Task: estimate the LDA result for tetragonal BaMgAu₂Zn [I4̄m2] (remark: doubtful: it includes the strain energy of another functional's geometry).
Answer: heat of formation -0.52 eV/atom

Task: estimate the r2SCAN result for the Nb_Zr defect in monoclinic ordered Zr₀.₅Ti₀.₅Au₃ [C2/m] (1 in every 4 substituted).
Answer: ΔE_sub 1.76 eV